Relaxed structures from a DFT study of the reaction MoCl4* → MoCl3* + Cl* on Si-terminated Mo3Si(110) precovered with 7.4 Cl per nm²

They can include metastable forms and reference structures, such as a clean host or a free molecule. Learned potentials proposed many of the starting structures, and made any amorphous part.

A slab (Cl10Mo48Si24), relaxed in rev-vdW-DF2 with the first 32 atoms held:
82
Lattice="11.9807 0 0 -3.9936 11.2955 0 0 0 22.5" pbc="T T F"
Si 5.99 0 6
Si 9.984 1.412 6
Si 1.997 2.824 6
Si 5.99 4.236 6
Si -1.997 5.648 6
Si 1.997 7.06 6
Si 5.99 8.472 6
Si -1.997 9.884 6
Mo 0.499 0.706 6.865
Mo 3.494 0.706 6.865
Mo -0.499 3.53 6.865
Mo 8.486 3.53 6.865
Mo 4.493 6.354 6.865
Mo 7.488 6.354 6.865
Mo 0.499 9.178 6.865
Mo 3.494 9.178 6.865
Mo 7.987 0.706 7.729
Mo 5.99 2.118 7.729
Mo 3.994 3.53 7.729
Mo 1.997 4.942 7.729
Mo 0 6.354 7.729
Mo -1.997 7.766 7.729
Mo 7.987 9.178 7.729
Mo 5.99 10.589 7.729
Mo 1.498 2.118 8.594
Mo 10.483 2.118 8.594
Mo 6.489 4.942 8.594
Mo 9.485 4.942 8.594
Mo 2.496 7.766 8.594
Mo 5.491 7.766 8.594
Mo -1.498 10.589 8.594
Mo 1.498 10.589 8.594
Si 8.018 2.822 9.445
Si 0.01 4.232 9.423
Si 3.986 5.652 9.414
Si 7.983 7.057 9.418
Si 0.003 8.472 9.431
Si 4.007 9.918 9.416
Si 4.004 1.437 9.452
Si 7.977 11.293 9.46
Mo 6.532 0.802 10.309
Mo 5.462 3.486 10.337
Mo 2.554 3.604 10.336
Mo 1.439 6.243 10.338
Mo -1.437 6.403 10.324
Mo -2.577 9.102 10.328
Mo 9.481 0.63 10.433
Mo 6.532 9.261 10.351
Mo 1.996 0.697 11.105
Mo 0.01 2.127 11.124
Mo 10.006 3.592 11.135
Mo 7.995 4.978 11.132
Mo 6.009 6.372 11.122
Mo 4.01 7.777 11.078
Mo 2.013 9.18 11.099
Mo 0.053 10.606 11.132
Mo 7.52 2.336 12.037
Mo 3.651 5.113 12.011
Mo -0.4 7.819 12.012
Mo 4.467 2.026 12.115
Mo 8.372 7.676 12.085
Mo 4.346 10.36 12.056
Mo 0.333 4.723 12.206
Mo 7.598 10.589 12.193
Si -1.847 9.887 12.593
Si 6.02 0.107 12.712
Si 1.997 2.787 12.658
Si 1.976 7.064 12.664
Si 9.925 1.582 12.753
Si -2.017 5.708 12.828
Si 5.889 8.434 12.818
Si 5.963 4.251 12.867
Cl -3.239 9.205 14.198
Cl 11.145 0.671 14.346
Cl 3.086 6.137 14.325
Cl 3.11 2.247 14.443
Cl 8.477 2.309 14.368
Cl 3.225 10.521 14.394
Cl 0.353 4.415 14.56
Cl 9.367 5.773 14.849
Cl 6.07 4.546 14.946
Cl 5.805 8.123 14.907
